Simulation summary

| formula | space group | theory | maximum spin moment within an atomic sphere [μB] | altermagnetic stabilisation energy, min E_other − min E_AM [meV per magnetic atom] |
|---|---|---|---|---|
| orthorhombic RbFe2Te3 | Cmcm | r2SCAN+rVV10 | 3.20 | -7.0 |